Task: estimate the r2SCAN result for the neutral point defect In(Ag) in AgIn2 in Fm-3m (24-atom cell) (remark: doubtful).
Answer: D(E) averaged from about 0.4 eV below to about 0.4 eV above E_F 0.370 states/eV per atom

Q: What does optB88-vdW give for a (101) film of ZrTiAg (about 10 Å thick)?
A: The work function is 3.5 eV.

Q: What does r2SCAN give for Rb4CdP2 in R-3m?
A: The lattice parameter a is 5.957 Å, the lattice constant c is 27.76 Å, the theoretical density is 3.014 g/cm3, the average nearest-neighbor distance ⟨d_NN⟩ is 3.007 Å and the average nearest-neighbor distance around Rb (CN = 9) is 3.781 Å.

Task: estimate the HSE06@PBE result for the (1 0 0) facet of ferruccite (sodium tetrafluoroborate) in Cmcm (3.4 Å film).
Answer: EA 1.3 eV

Q: What does LDA give for Zn7S4Te3 in R3m?
A: The computed occupied-unoccupied gap is 0.038 eV.

Task: estimate the PBEsol result for the point defect P(Ge) (next to 4 Ge) in SnGe3 in R3m (8.33% P).
Answer: D(E) averaged from about 0.4 eV below to about 0.4 eV above E_F 0.184 states/eV per atom

Task: estimate the r2SCAN result for Ru substituting for Ir in TiTaIr2Co4 in P4mm (1 in 8) (remark: doubtful: the cells may be in different spin or electronic states, so their differences needn't come from the stated change).
Answer: average of the 12 shortest interatomic distances from the doping site 2.648 Å

Q: What does r2SCAN+D3(BJ) give for the (10-10) surface of CaPd4Ga2Al in R-3m (3.7 Å film) (remark: doubtful: it includes the strain energy of another functional's geometry)?
A: The surface energy is 1.5 J m-2.

Q: What does GAM give for FeCoPt6 in Fm-3m?
A: The D(E) averaged from about 0.4 eV below to about 0.4 eV above E_F is 1.169 states/eV per atom, the spin polarization near the Fermi level is -52.52 % and the largest single-site spin moment (m_max) is 3.392 μB.

Task: estimate the r2SCAN+rVV10 result for a sheet of Sn3Ge2S2Se8 in Cm (1 layer) (remark: doubtful).
Answer: EA 5.5 eV

Task: estimate the PBEsol result for the (001) surface of NbV6Mo2 in C2/m (8.7 Å film).
Answer: work function 3.8 eV

Q: What does LDA give for SnSe5 in C2/m (remark: doubtful: it includes the strain energy of another functional's geometry)?
A: The E_f is -0.1 eV/atom.